The Ge_{As} defect (site 2 of 4) in In3B2As4Sb (P1) (1 out of 16) was studied in r²SCAN, where its ΔE_sub equals 1.16 eV.
The Sn_{Nb} defect (site 1 of 2) in Nb2WMo4 (R3m) (1 out of 8) was studied in AM05 (remark: doubtful: it includes the strain energy of another functional's geometry), where its ΔE_sub equals 0.98 eV.
Within optPBE-vdW, a (100)-oriented surface of ordered NaBr0.2I0.8 (I4/mmm) (d_slab = 9.0 Å) is found to have an ionization energy of 5.79 eV.
Sc4ZrTaCo6 (I4/mmm) was studied in r²SCAN+rVV10, where its magnetic moment equals 0.29 μB per atom.
The neutral Pd_{Pt} defect in HfPtPdCu (I-4m2) (32-atom supercell, referenced to the pure elements) was studied in HSE (remark: doubtful: it includes the strain energy of another functional's geometry), where its formation energy E_f equals 0.52 eV.
A (001)-oriented surface of barite-type TlO4Cl (d_slab = 11.2 Å) was studied in GGA-PBEsol, where its ionization energy equals 7.40 eV.
Within optB88-vdW, a (11-20)-oriented surface of TiIrGe (P-6m2) (d_slab = 8.5 Å) is found to have a work function φ of 4.40 eV.
Within PBEsol+D3(BJ)-ATM, a (100)-oriented film of Zr2AlSi2 (thickness: approx. 8 Å, indexing: ordered cell, substitution: In for outermost Al) is found to have a D(E) averaged from about 0.2 eV below to about 0.2 eV above EF of 0.600 states/eV per atom.
Within r²SCAN, the neutral V_{In} defect (site 4 of 5) in In5AlN2As4 (P3m1) (36-site supercell) is found to have a D(E) averaged from about 0.4 eV below to about 0.4 eV above EF of 0.204 states/eV per atom.
The neutral V_{Pt} defect in Pt3In (P63/mmc) (24-atom simulation cell, In-rich chemical potentials) was studied in r²SCAN, where its formation energy E_f equals 0.29 eV.
ZrAgZn2 (Fm-3m) was studied in HISS, where its D(E) averaged from about 0.4 eV below to about 0.4 eV above EF equals 0.335 states/eV per atom.
Within r²SCAN+rVV10, a (100)-oriented surface of VNi3 (Pmmn) (d_slab = 6.1 Å) is found to have a D(E) averaged from about 0.2 eV below to about 0.2 eV above EF of 0.614 states/eV per atom.
The Zn_{Ga} defect (site 2 of 5) in Ga5Al2Sb7 (Cm) (1 out of 15) was studied in r²SCAN, where its a-axis lattice constant equals 7.523 Å, its unit-cell parameter b equals 4.342 Å, its lattice constant c equals 24.90 Å, its average distance from the impurity site to the 4 nearest atoms equals 2.622 Å and its ΔV_atom/V_atom equals -0.268 %.
Zr substituting for Sc in Sc6Si2C (Fm-3m) (1 in 24) was studied in HSE, where its ΔE_sub equals 0.04 eV.
Within r²SCAN, Mo4W2Si3 (C2) is found to have an avg. distance from W to its 4 NNs of 2.465 Å and an avg. distance from Mo to its 4 NNs of 2.447 Å.
Within PBEsol+DMFT, Ba3NiO4 (R-3c) is found to have a max. long-lived d moment (PM state) of 1.880 μ_B and an instantaneous d-shell moment (maximum over sites) of 1.924 μ_B.